Computed values

formula & symmetry & functional & remark & energy of formation [eV/atom] \\
\hline
BaPtN & P4$_2$/mmc, tetragonal & HSE06 & doubtful: it includes the strain energy of another functional's geometry & -0.63 \\
Pb$_2$ZnSnSe$_4$ & R$\bar{3}$m, rhombohedral & PET-OMat-S (machine-learned potential) & - & -0.47 \\